We ran PBEsol on r2SCAN geometries on Mg impurity in IrO2 (iridium(IV) oxide) (P42/mnm) (Δμ_i ≤ 0 and vacancy E_f ≥ 0 as the only bounds on the rich limits, no limits from other compounds) (remark: the same calculation in r2SCAN missed its lab check; this route is in doubt) and found that its Ir-rich equilibrium activation enthalpy of diffusion via V_Ir, with its most stable site as the zero of energy is 7.99 eV and its activation energy for Ir-vacancy-mediated diffusion at equilibrium under O-rich conditions, referenced to the most stable site is 5.33 eV.